r²SCAN gives Ba3Zn2Si4 [No. 12] an interband ε2 at 0.5 eV of 13, an interband ε2 at 0.75 eV of 17, an interband ε2 at 1 eV of 14, an interband ε2 at 1.25 eV of 11, an interband ε2 at 1.5 eV of 11 and an interband ε2 at 2 eV of 12. r²SCAN predicts that Ba2AgBiO6 [Fm-3m] has an interband ε2 at 3 eV of 3.6 and an interband ε2 at 5 eV of 1.4.